Crystal; System; Functional; Remark; Result
Si dangling bond (backed by two O and one Si) with added H near the interface of SiO2 on Si(111); 1.4 Å into the amorphous SiO2 from interface 1; HSE06 hybrid DFT; "one site in one model; a lower structure may be missing; this method missed its lab check"; "dissociation energy for release of a free H atom, defect charge q = 0 in both initial and final states 3.81 eV; hydrogen binding energy referenced to the free atom for a Fermi level at the silicon valence band edge (positive when bound) 3.17 eV; hydrogen binding energy referenced to the free atom for a Fermi level in the middle of the silicon band gap (positive when bound) 3.74 eV; energy required to remove H as a free atom with E_F at the bottom of the Si conduction band 3.81 eV"
missing O atom with H added, near the boundary of amorphous Al₂O₃ on amorphous InGaZnO₄; 2.4 Å into the amorphous InGaZnO4 from interface 1; HISS; "one site in one model; not checked against measurements"; "dissociation energy for release of a free H atom, defect charge q = +1 in both initial and final states 3.72 eV; binding energy with respect to atomic H (positive = exothermic binding) at E_F = E_C of amorphous InGaZnO₄ 3.09 eV"
an O vacancy with added H near the interface of amorphous HfO2 on amorphous InGa3Zn2O8; 1.4 Å into the amorphous InGa3Zn2O8 from interface 1; HISS; "one site in one model; includes a wider rearrangement of the stack; a lower structure may be missing; the passivant doesn't stay bonded at the defect; its depth differs with its charge; not checked against measurements"; "E_bind of H (isolated-atom reference, positive = stable against loss of the atom), E_F at the amorphous InGa₃Zn₂O₈ VBM 6.05 eV; E_b(H) at E_F = midgap of a-InGa₃Zn₂O₈ (vs. free H atom, E_b > 0 means bound) 4.14 eV"
C_Si–H complex near the interface between SiO₂ and the polar faces of 4H-SiC; 0.8 Å into the 4H-SiC from interface 1, the Si face, (0001), of 4H-SiC against SiO2; HISS; "one site in one model; includes a wider rearrangement of the stack; the passivant doesn't stay bonded at the defect; its depth differs with its charge; not checked against measurements"; "dissociation energy for release of a free H atom, defect charge q = +2 in both initial and final states 2.28 eV; binding energy of H relative to the gas-phase atom (Fermi energy at the valence-band maximum of 4H-SiC, positive if favourable) 3.26 eV"
H-decorated O vacancy near the interface of amorphous SiO₂ on amorphous InGaZnO₄ (interface model 2); 6.6 Å into the amorphous InGaZnO4 from interface 1; HISS; "one site in one model; a nearby site is lower; a lower state of another sort isn't counted; a lower structure may be missing; the passivant doesn't stay bonded at the defect; includes a wider rearrangement of the stack; its depth differs with its charge; not checked against measurements"; "E_bind of H (isolated-atom reference, positive = stable against loss of the atom), E_F at the amorphous InGaZnO₄ VBM 7.85 eV; E_b(H) at E_F = midgap of a-InGaZnO₄ (vs. free H atom, E_b > 0 means bound) 6.07 eV"
missing O atom with H added, near the boundary of amorphous HfO₂ on amorphous InGaZn₄O₇; 0.2 Å into the amorphous HfO2 from interface 1; HISS; "one site in one model; includes a wider rearrangement of the stack; not checked against measurements"; dissociation energy for release of a free H atom, defect charge q = +1 in both initial and final states 3.66 eV
Ge dangling bond (backed by three O) with added H near the interface of nitrided GeO2 on Ge(001); 5.1 Å into the amorphous GeO2 from interface 1; HSE06 hybrid DFT; "one site in one model; a lower structure may be missing; not checked against measurements"; "dissociation energy for release of a free H atom, defect charge q = 0 in both initial and final states 3.58 eV; energy required to remove H as a free atom with E_F at the bottom of the Ge conduction band 3.34 eV"
oxygen vacancy complexed with hydrogen in the vicinity of the interface of amorphous Al₂O₃ with bixbyite-type In₂O₃(001); 4.7 Å into the bixbyite In2O3 from interface 1; HISS; "one site in one model; the passivant doesn't stay bonded at the defect; its depth differs with its charge; not checked against measurements"; "H binding energy E_b (vs. free atom, E_F at the bixbyite In₂O₃ VBM, positive = bound) 5.17 eV; binding energy relative to an isolated H atom with the Fermi level at midgap of bixbyite In₂O₃ (positive = bound) 3.39 eV"
near-interface Si_Ga plus H in an a-HfO₂/a-InGaZnO₄ stack; 2.8 Å into the amorphous InGaZnO4 from interface 1; HISS; "one site in one model; includes a wider rearrangement of the stack; not checked against measurements"; "E_bind of H (isolated-atom reference, positive = stable against loss of the atom), E_F at the amorphous InGaZnO₄ VBM 6.37 eV; E_b(H) at E_F = midgap of a-InGaZnO₄ (vs. free H atom, E_b > 0 means bound) 4.60 eV; binding energy with respect to atomic H (positive = exothermic binding) at E_F = E_C of amorphous InGaZnO₄ 2.82 eV"
near-interface Mg_In plus H in an a-HfO₂/a-In₃GaZn₂O₈ stack; 3.2 Å into the amorphous In3GaZn2O8 from interface 1; r2SCAN meta-GGA; "one site in one model; not checked against measurements"; "dissociation energy for release of a free H atom, defect charge q = 0 in both initial and final states 4.50 eV; E_bind of H (isolated-atom reference, positive = stable against loss of the atom), E_F at the amorphous In₃GaZn₂O₈ VBM 4.15 eV; E_b(H) at E_F = midgap of a-In₃GaZn₂O₈ (vs. free H atom, E_b > 0 means bound) 3.84 eV; binding energy with respect to atomic H (positive = exothermic binding) at E_F = E_C of amorphous In₃GaZn₂O₈ 3.25 eV"
H-decorated Si dangling bond with one back bond each to Ge, O and Si near the interface of the HfO₂/SiO₂ stack with Si₀.₅Ge₀.₅(001) coherently strained to Si; 0.6 Å into the Si0.5Ge0.5 from interface 1, the upper (001) face of Si0.5Ge0.5 against SiO2; HISS; "one site in one model; a lower structure may be missing; the same calculation in HSE06 missed its lab check"; "dissociation energy for release of a free H atom, defect charge q = 0 in both initial and final states 3.60 eV; binding energy (BE) relative to gas-phase atomic H (E_F − E_VBM = 0 in Si₀.₅Ge₀.₅, positive means bound) 3.55 eV; H removal energy referenced to the free atom at E_F = (E_c + E_v)/2 of Si₀.₅Ge₀.₅ (positive if bound) 3.60 eV; energy cost of removing the bound H as a free atom with E_F at the conduction band edge of Si₀.₅Ge₀.₅ 3.60 eV"
missing O atom with H added, near the boundary of amorphous Al₂O₃ on amorphous InGaZn₄O₇; 0.7 Å into the amorphous Al2O3 from interface 1; r2SCAN meta-GGA; "one site in one model; includes a wider rearrangement of the stack; not checked against measurements"; dissociation energy for release of a free H atom, defect charge q = +1 in both initial and final states 3.66 eV
As dangling bond (backed by one As, one Ga and one In) with added H near the interface of Al2O3 on As-terminated In0.5Ga0.5As(001); 0.9 Å into the In0.5Ga0.5As from interface 1, the upper As-terminated (001) face of In0.5Ga0.5As against Al2O3; HSE06 hybrid DFT; "one site in one model; the carrier is trapped on other atoms nearby; a lower structure may be missing; not checked against measurements"; "dissociation energy for release of a free H atom, defect charge q = 0 in both initial and final states 2.85 eV; binding energy (BE) relative to gas-phase atomic H (E_F − E_VBM = 0 in In₀.₅Ga₀.₅As, positive means bound) 2.85 eV"
N on Si's site with added H near the interface of pseudomorphic Si0.75Ge0.25 on Si(001); 3.7 Å into the Si from interface 1; HSE06 hybrid DFT; "one site in one model; not checked against measurements"; "dissociation energy for release of a free H atom, defect charge q = 0 in both initial and final states 2.93 eV; binding energy (BE) relative to gas-phase atomic H (E_F − E_VBM = 0 in Si₀.₇₅Ge₀.₂₅, positive means bound) 2.76 eV; H removal energy referenced to the free atom at E_F = (E_c + E_v)/2 of Si₀.₇₅Ge₀.₂₅ (positive if bound) 2.93 eV; energy cost of removing the bound H as a free atom with E_F at the conduction band edge of Si₀.₇₅Ge₀.₂₅ 2.64 eV"
O vacancy with added H near the interface of La-doped HfO2/SiO2 on Si(001); 0.2 Å into the amorphous HfO2 from interface 2, the first interface of SiO2 with HfO2; HISS; "one site in one model; includes a wider rearrangement of the stack; a lower structure may be missing; the passivant doesn't stay bonded at the defect; its depth differs with its charge; not checked against measurements"; "hydrogen binding energy referenced to the free atom for a Fermi level at the silicon valence band edge (positive when bound) 2.52 eV; hydrogen binding energy referenced to the free atom for a Fermi level in the middle of the silicon band gap (positive when bound) 1.82 eV"
an N dangling bond (backed by two Si) with added H near the interface of Si3N4 on Si(001); 0.7 Å into the Si from interface 1; HISS; "one site in one model; a lower structure may be missing; includes a wider rearrangement of the stack; the same calculation in HSE06 missed its lab check"; hydrogen binding energy referenced to the free atom for a Fermi level at the silicon valence band edge (positive when bound) 4.69 eV